Computed values

r2SCAN+SOC run on ScPdAu (space group I4mm) finished: density of states N(E) averaged over approximately EF ± 0.4 eV = 0.490 states/eV per atom
PBEsol run on Ni3Bi (space group Fmmm) finished: density of states N(E) averaged over approximately EF ± 0.4 eV = 0.992 states/eV per atom, highest Gamma-point phonon wavenumber of the calculated cell = 233.8 cm-1
WC run on Zr8FeNiCo2 (space group P422) finished: density of states N(E) averaged over approximately EF ± 0.4 eV = 1.176 states/eV per atom
r2SCAN run on Ag4AuSn (space group C2) finished: density of states N(E) averaged over approximately EF ± 0.4 eV = 0.252 states/eV per atom